| compound | symmetry | case | method | remark | surface energy γ [J/m^2] | measured |
|---|---|---|---|---|---|---|
| PbSnOF<sub>2</sub>(100) surface | Pmmn | 15.9 Å thick | PBE+D3 | doubtful: it includes the strain energy of another functional's geometry | 0.4 | - |
| NbWMo(11-20) surface | P3m1 | 9.0 Å thick | DFT-PBEsol | - | 3.0 | - |
| InGaN<sub>2</sub>(100) surface | Pmn2<sub>1</sub> | 8.5 Å thick | PBE+D3(BJ) | doubtful: it includes the strain energy of another functional's geometry | 1.6 | - |
| FePtGeSi(100) surface | P2<sub>1</sub> | 9.4 Å thick | DFT-PBE | doubtful | 1.0 | - |
| InGaSb<sub>2</sub>(11-20) surface | P3m1 | 4.5 Å thick | DFT-PBE | - | 0.3 | - |
| Mo<sub>2</sub>AsP(100) surface | Pmn2<sub>1</sub> | 6.5 Å thick | WC | doubtful: it includes the strain energy of another functional's geometry | 2.1 | - |
| Pb<sub>4</sub>SSe<sub>2</sub>Te(100) surface | C2/m | 14.2 Å thick | MACE-MPA-0 (machine-learned potential) | - | 0.3 | - |
| Ti<sub>4</sub>Al<sub>2</sub>CN(10-10) surface | P-3m1 | 13.0 Å thick | SevenNet-l3i5 (machine-learned potential) | - | 2.0 | - |
| Ni(311) surface | Fm-3m | 9.5 Å thick | PET-OMat-S (machine-learned potential) | - | 2.5 | Ni (Fm-3m): mean surface energy = 1.73 J/m² |
| AgMg<sub>3</sub>(0001) surface | P6<sub>3</sub>/mmc | 4.9 Å thick | DFT-PBEsol | - | 0.8 | - |
| ZrTiCoSi<sub>2</sub>(100) surface | I-4m2 | 3.8 Å thick | PET-OMat-S (machine-learned potential) | - | 1.7 | - |
| Cd<sub>5</sub>STe<sub>4</sub>(11-20) surface | R3m | 6.9 Å thick | PBE+D3 | doubtful: it includes the strain energy of another functional's geometry | 0.4 | - |
| FeCoNi<sub>2</sub>(110) surface | P4mm | 6.9 Å thick | DFT-PBEsol | - | 2.7 | - |
| PbSnTe<sub>2</sub>(11-20) surface | R-3m | 8.9 Å thick | DFT-PBE | doubtful: it includes the strain energy of another functional's geometry | 0.2 | - |
| LiTiO<sub>2</sub>(100) surface | I4<sub>1</sub>/amd | 10.2 Å thick | DFT-r2SCAN | - | 1.2 | - |
| face-centered cubic Ir(110) surface | - | 8.2 Å thick | DFT-PBE | - | 2.9 | - |
| TiNbO<sub>4</sub>(100) surface | P-42<sub>1</sub>m | 7.0 Å thick | DFT-PBE | - | 0.7 | - |
| YSc<sub>2</sub>InN<sub>4</sub>(100) surface | I4/mmm | 9.3 Å thick | PET-OMAD-S (machine-learned potential) | - | 1.0 | - |
| B1 LiF(001) surface | - | 17.6 Å thick | DFT (LDA) | - | 0.5 | LiF (Fm-3m): surface energy = 0.34 J/m² (single crystal) |
| NaLiCl2 | P4/mmm | (110) surface, 10.7 Å film | DFT-PBE | doubtful: it includes the strain energy of another functional's geometry | 0.1 | - |
| ThWB<sub>4</sub>(010) surface | Cmmm | 14.4 Å thick | DFT-r2SCAN | - | 2.3 | - |
| LaZn<sub>2</sub>InAs(100) surface | P4/nmm | 4.7 Å thick | MACE-MPA-0 (machine-learned potential) | - | 0.5 | - |
| CdO(110) surface | F-43m | 5.5 Å thick | DFT-PBE | - | 0.7 | CdO (Fm-3m): mean surface energy = 0.5 J/m² (rough surface enthalpy from heat of dissolution of powder, heat of solution calorimetry) |
| GeSiN<sub>2</sub>O(001) surface | P2<sub>1</sub> | 4.8 Å thick | WC | doubtful: it includes the strain energy of another functional's geometry | 1.5 | - |
| YAlO3 | R-3c | (11-20) surface, 10.6 Å film | DFT-PBEsol | doubtful: it includes the strain energy of another functional's geometry | 1.6 | - |
| wurtzite GaP(11-20) surface | P6<sub>3</sub>mc | 9.7 Å thick | DFT-PBE | - | 0.7 | GaP (F-43m): surface energy = 2.6 J/m² (single crystal, (100) face, indentation bend fracture) |
| alpha-ZrSi(100) surface | Pnma | 6.9 Å thick | DFT-PBEsol | - | 2.6 | - |
| zinc-blende TaC(110) surface | - | 10.1 Å thick | DFT (LDA) | - | 2.6 | TaC (phase not stated): mean surface energy = 1.29 J/m² (1373 K) |
| MgCdZn2O4 | Amm2 | (010) surface, 4.0 Å film | PET-OMat-S (machine-learned potential) | - | 2.3 | - |
| Zn<sub>3</sub>STe<sub>2</sub>(010) surface | Cm | 6.3 Å thick | DFT-PBE | - | 0.3 | - |
| Sb<sub>3</sub>In<sub>2</sub>(10-11) surface | P-3m1 | 10.7 Å thick | DFT-PBE | - | 0.3 | - |
| γ-TiCu(100) surface | - | 6.2 Å thick | WC | doubtful: it includes the strain energy of another functional's geometry | 2.3 | - |